In4CdSb4Se (R3m) was studied in r²SCAN, where its density equals 5.541 g/cm³, its mean distance to the nearest neighbour equals 2.777 Å, its lattice constant a equals 4.598 Å, its lattice constant c equals 55.87 Å and its mean distance from the In site to its 4 nearest neighbours equals 2.813 Å.
In2AlGa3Li2 (Immm) was studied in r²SCAN, where its density equals 5.329 g/cm³, its mean distance to the nearest neighbour equals 2.926 Å and its mean distance from the Li site to its 12 nearest neighbours equals 2.971 Å.
NbHfSr2S6 (P4/mmm) was studied in r²SCAN, where its density equals 4.532 g/cm³, its mean distance to the nearest neighbour equals 2.641 Å, its lattice constant a equals 4.890 Å, its lattice constant c equals 9.792 Å and its mean distance from the S site to its 2 nearest neighbours equals 2.446 Å.
GaIn3P2Sb2 (Pm) was studied in GGA-PBEsol, where its density equals 5.253 g/cm³, its mean distance to the nearest neighbour equals 2.575 Å, its lattice constant a equals 7.447 Å, its lattice constant b equals 4.295 Å, its lattice constant c equals 7.537 Å and its β of the conventional cell equals 109.3 °.